formula, symmetry, case, method, remark, result
CuHg2GaSe4, "I-42m, tetragonal", hole carriers, r²SCAN with spin–orbit coupling, "The undoped crystal's own electrons and holes change the coefficient by 10 μV/K or more up to 10¹⁹ per cm³ at 300 K, up to 10²⁰ at 600 K and up to 10²⁰ at 900 K, and the second set's often at heavier doping and lower temperature too. Those values, of which some even have their sign reversed, hang on the gap, and on giving electrons and holes the same relaxation time. r2SCAN can close a real gap", Seebeck coefficient at 300 K (doping 1e+18 per cm³) -59 μV/K; Seebeck coefficient at 300 K (doping 1e+19 per cm³) 118 μV/K; Seebeck coefficient at 300 K (doping 1e+20 per cm³) 156 μV/K; Seebeck coefficient at 300 K (doping 1e+21 per cm³) 73 μV/K
NZP-type BaZr4(PO4)6, -, free carriers (electrons), HSE06 with spin–orbit coupling, "The electrons are so heavy that they may hop rather than move in bands, which the calculation assumes", Seebeck coefficient at 300 K (doping 1e+18 per cm³) -693 μV/K; Seebeck coefficient at 300 K (doping 1e+19 per cm³) -494 μV/K; Seebeck coefficient at 300 K (doping 1e+20 per cm³) -297 μV/K; Seebeck coefficient at 300 K (doping 1e+21 per cm³) -104 μV/K
Mg2OSe, "Pmmn, orthorhombic", free carriers (electrons), HSE06 with spin–orbit coupling, -, Seebeck coefficient at 300 K (doping 1e+18 per cm³) -310 μV/K; Seebeck coefficient at 300 K (doping 1e+19 per cm³) -135 μV/K; Seebeck coefficient at 300 K (doping 1e+20 per cm³) -63 μV/K
LaMgCuP2, P3m1, electrons, r²SCAN with spin–orbit coupling, "The undoped crystal's own electrons and holes change the coefficient by 10 μV/K or more up to 10¹⁸ per cm³ at 600 K and up to 10¹⁹ at 900 K, and the second set's often at heavier doping and lower temperature too. Those values hang on the gap, and on giving electrons and holes the same relaxation time. r2SCAN usually makes a gap too narrow. HSE06 gives these bands a gap of 1.03 eV", Seebeck coefficient at 300 K (doping 1e+18 per cm³) -551 μV/K; Seebeck coefficient at 300 K (doping 1e+19 per cm³) -354 μV/K; Seebeck coefficient at 300 K (doping 1e+20 per cm³) -170 μV/K; Seebeck coefficient at 300 K (doping 1e+21 per cm³) -63 μV/K
PdSO4, C2/c, holes, HSE06 with spin–orbit coupling, "The holes are so heavy that they may hop rather than move in bands, which the calculation assumes", Seebeck coefficient at 300 K (doping 1e+18 per cm³) 759 μV/K; Seebeck coefficient at 300 K (doping 1e+19 per cm³) 560 μV/K; Seebeck coefficient at 300 K (doping 1e+20 per cm³) 363 μV/K; Seebeck coefficient at 300 K (doping 1e+21 per cm³) 172 μV/K
YNbPd2Sn2, "Pmn2_1, orthorhombic", hole carriers, r²SCAN with spin–orbit coupling, "The undoped crystal's own electrons and holes change the coefficient by 10 μV/K or more up to 10¹⁹ per cm³ at 600 K and up to 10²⁰ at 900 K, and the second set's often at heavier doping and lower temperature too. Those values, of which some even have their sign reversed, hang on the gap, and on giving electrons and holes the same relaxation time. HSE06 gives these bands a gap of 0.54 eV", Seebeck coefficient at 300 K (doping 1e+18 per cm³) 546 μV/K; Seebeck coefficient at 300 K (doping 1e+19 per cm³) 352 μV/K; Seebeck coefficient at 300 K (doping 1e+20 per cm³) 179 μV/K; Seebeck coefficient at 300 K (doping 1e+21 per cm³) 68 μV/K
BaTaF7, P21/m, holes, r²SCAN with spin–orbit coupling, "The holes are so heavy that they may hop rather than move in bands, which the calculation assumes", Seebeck coefficient at 300 K (doping 1e+18 per cm³) 775 μV/K; Seebeck coefficient at 300 K (doping 1e+19 per cm³) 577 μV/K; Seebeck coefficient at 300 K (doping 1e+20 per cm³) 381 μV/K; Seebeck coefficient at 300 K (doping 1e+21 per cm³) 197 μV/K
C9H7NaO7, "P-1, triclinic", hole carriers, HSE06 with spin–orbit coupling, -, Seebeck coefficient at 300 K (doping 1e+18 per cm³) 654 μV/K; Seebeck coefficient at 300 K (doping 1e+19 per cm³) 455 μV/K; Seebeck coefficient at 300 K (doping 1e+20 per cm³) 257 μV/K; Seebeck coefficient at 300 K (doping 1e+21 per cm³) 66 μV/K
BiRhO3, "Pnma, orthorhombic", hole carriers, r²SCAN with spin–orbit coupling, "The undoped crystal's own electrons and holes change the coefficient by 10 μV/K or more up to 10¹⁹ per cm³ at 600 K and up to 10²⁰ at 900 K, and the second set's often at heavier doping and lower temperature too. Those values, of which some even have their sign reversed, hang on the gap, and on giving electrons and holes the same relaxation time. r2SCAN usually makes a gap too narrow. HSE06 gives these bands a gap of 1.65 eV", Seebeck coefficient at 300 K (doping 1e+18 per cm³) 684 μV/K; Seebeck coefficient at 300 K (doping 1e+19 per cm³) 486 μV/K; Seebeck coefficient at 300 K (doping 1e+20 per cm³) 291 μV/K; Seebeck coefficient at 300 K (doping 1e+21 per cm³) 117 μV/K
CaSiF6, Fm-3m, electrons, HSE06 with spin–orbit coupling, -, Seebeck coefficient at 300 K (doping 1e+18 per cm³) -434 μV/K; Seebeck coefficient at 300 K (doping 1e+19 per cm³) -241 μV/K; Seebeck coefficient at 300 K (doping 1e+20 per cm³) -84 μV/K
BaVN2, "Cmce, orthorhombic", hole carriers, r²SCAN with spin–orbit coupling, "The undoped crystal's own electrons and holes change the coefficient by 10 μV/K or more up to 10¹⁸ per cm³ at 300 K, up to 10²⁰ at 600 K and up to 10²¹ at 900 K, and the second set's often at heavier doping and lower temperature too. Those values, of which some even have their sign reversed, hang on the gap, and on giving electrons and holes the same relaxation time. r2SCAN usually makes a gap too narrow", Seebeck coefficient at 300 K (doping 1e+18 per cm³) 478 μV/K; Seebeck coefficient at 300 K (doping 1e+19 per cm³) 354 μV/K; Seebeck coefficient at 300 K (doping 1e+20 per cm³) 174 μV/K; Seebeck coefficient at 300 K (doping 1e+21 per cm³) 62 μV/K
Sr4ZnRe2O12, "R-3m, rhombohedral", free carriers (electrons), HSE06 with spin–orbit coupling, -, Seebeck coefficient at 300 K (doping 1e+18 per cm³) -728 μV/K; Seebeck coefficient at 300 K (doping 1e+19 per cm³) -530 μV/K; Seebeck coefficient at 300 K (doping 1e+20 per cm³) -332 μV/K; Seebeck coefficient at 300 K (doping 1e+21 per cm³) -140 μV/K
CaAg2SiTe4, I-42m, electrons, r²SCAN with spin–orbit coupling, -, Seebeck coefficient at 300 K (doping 1e+18 per cm³) -509 μV/K; Seebeck coefficient at 300 K (doping 1e+19 per cm³) -314 μV/K; Seebeck coefficient at 300 K (doping 1e+20 per cm³) -137 μV/K; Seebeck coefficient at 300 K (doping 1e+21 per cm³) -55 μV/K
Zn4OS3, P-43m, electrons, HSE06 with spin–orbit coupling, -, Seebeck coefficient at 300 K (doping 1e+18 per cm³) -300 μV/K; Seebeck coefficient at 300 K (doping 1e+19 per cm³) -126 μV/K; Seebeck coefficient at 300 K (doping 1e+20 per cm³) -34 μV/K
Sr2NbN3, C2/c, electrons, r²SCAN with spin–orbit coupling, -, Seebeck coefficient at 300 K (doping 1e+18 per cm³) -698 μV/K; Seebeck coefficient at 300 K (doping 1e+19 per cm³) -500 μV/K; Seebeck coefficient at 300 K (doping 1e+20 per cm³) -306 μV/K; Seebeck coefficient at 300 K (doping 1e+21 per cm³) -119 μV/K
Y4C7, "P2_1/c, monoclinic", hole carriers, HSE06 with spin–orbit coupling, -, Seebeck coefficient at 300 K (doping 1e+18 per cm³) 462 μV/K; Seebeck coefficient at 300 K (doping 1e+19 per cm³) 273 μV/K; Seebeck coefficient at 300 K (doping 1e+20 per cm³) 132 μV/K; Seebeck coefficient at 300 K (doping 1e+21 per cm³) 39 μV/K
ordered Ba0.25Sr0.75O, "Cmmm, orthorhombic", free carriers (electrons), r²SCAN with spin–orbit coupling, -, Seebeck coefficient at 300 K (doping 1e+18 per cm³) -476 μV/K; Seebeck coefficient at 300 K (doping 1e+19 per cm³) -285 μV/K; Seebeck coefficient at 300 K (doping 1e+20 per cm³) -131 μV/K; Seebeck coefficient at 300 K (doping 1e+21 per cm³) -37 μV/K
Sr5Bi2OS, "P4/mmm, tetragonal", free carriers (electrons), r²SCAN with spin–orbit coupling, "The undoped crystal's own electrons and holes change the coefficient by 10 μV/K or more up to 10¹⁸ per cm³ at 900 K, and the second set's often at heavier doping and lower temperature too. Those values hang on the gap, and on giving electrons and holes the same relaxation time. r2SCAN usually makes a gap too narrow. HSE06 gives these bands a gap of 0.90 eV", Seebeck coefficient at 300 K (doping 1e+18 per cm³) -348 μV/K; Seebeck coefficient at 300 K (doping 1e+19 per cm³) -170 μV/K; Seebeck coefficient at 300 K (doping 1e+20 per cm³) -67 μV/K; Seebeck coefficient at 300 K (doping 1e+21 per cm³) -37 μV/K
Ta3S5, "P1, triclinic", hole carriers, HSE06 with spin–orbit coupling, -, Seebeck coefficient at 300 K (doping 1e+18 per cm³) 4 μV/K; Seebeck coefficient at 300 K (doping 1e+19 per cm³) 19 μV/K; Seebeck coefficient at 300 K (doping 1e+20 per cm³) 70 μV/K; Seebeck coefficient at 300 K (doping 1e+21 per cm³) 26 μV/K
Zn4B6O12Te, "I-43m, cubic", free carriers (electrons), HSE06 with spin–orbit coupling, -, Seebeck coefficient at 300 K (doping 1e+18 per cm³) -387 μV/K; Seebeck coefficient at 300 K (doping 1e+19 per cm³) -198 μV/K; Seebeck coefficient at 300 K (doping 1e+20 per cm³) -61 μV/K
Ba(ClO3)2·H2O, C2/c, holes, HSE06 with spin–orbit coupling, "The holes are so heavy that they may hop rather than move in bands, which the calculation assumes", Seebeck coefficient at 300 K (doping 1e+18 per cm³) 770 μV/K; Seebeck coefficient at 300 K (doping 1e+19 per cm³) 571 μV/K; Seebeck coefficient at 300 K (doping 1e+20 per cm³) 373 μV/K; Seebeck coefficient at 300 K (doping 1e+21 per cm³) 176 μV/K
HgCdS2, R3m, holes, HSE06 with spin–orbit coupling, -, Seebeck coefficient at 300 K (doping 1e+18 per cm³) 558 μV/K; Seebeck coefficient at 300 K (doping 1e+19 per cm³) 362 μV/K; Seebeck coefficient at 300 K (doping 1e+20 per cm³) 181 μV/K; Seebeck coefficient at 300 K (doping 1e+21 per cm³) 58 μV/K
beta′-As2Te3, P21/m, electrons, r²SCAN with spin–orbit coupling, "The undoped crystal's own electrons and holes change the coefficient by 10 μV/K or more up to 10¹⁹ per cm³ at 600 K and up to 10²⁰ at 900 K, and the second set's often at heavier doping and lower temperature too. Those values hang on the gap, and on giving electrons and holes the same relaxation time. r2SCAN usually makes a gap too narrow. In the DFT code and without spin-orbit coupling, HSE06 gives these bands a gap of 0.62 eV", Seebeck coefficient at 300 K (doping 1e+18 per cm³) -402 μV/K; Seebeck coefficient at 300 K (doping 1e+19 per cm³) -222 μV/K; Seebeck coefficient at 300 K (doping 1e+20 per cm³) -97 μV/K; Seebeck coefficient at 300 K (doping 1e+21 per cm³) -40 μV/K
α-GaPO4, P3121, holes, r²SCAN with spin–orbit coupling, "The holes are so heavy that they may hop rather than move in bands, which the calculation assumes", Seebeck coefficient at 300 K (doping 1e+18 per cm³) 835 μV/K; Seebeck coefficient at 300 K (doping 1e+19 per cm³) 637 μV/K; Seebeck coefficient at 300 K (doping 1e+20 per cm³) 438 μV/K; Seebeck coefficient at 300 K (doping 1e+21 per cm³) 238 μV/K